Crystal & System & Functional & Kinetic energy of the struck atom (at 7.51 fs) [eV] & Kinetic energy of the struck atom (at 12.18 fs) [eV] & Kinetic energy of the struck atom (at 16.94 fs) [eV] & Kinetic energy of the struck atom (at 24.33 fs) [eV] & Kinetic energy of the struck atom (at 35.02 fs) [eV] & Kinetic energy of the struck atom (at 54.33 fs) [eV] \\
\hline
antimony tritelluride & Te recoil, tetradymite structure, PKA bonded to 6 Sb, 140-atom supercell at 0 K, r2SCAN+rVV10 lattice constants, recoil direction [0.66 -1 0.34 -0.02], 48° off the nearest bond direction, impact parameter 0.9 Å to the Te atom 4.2 Å ahead, single trajectory at a PKA energy of 15.7 eV & r²SCAN molecular dynamics & 15.42 & 14.95 & 14.24 & 12.72 & 10.08 & 5.38 \\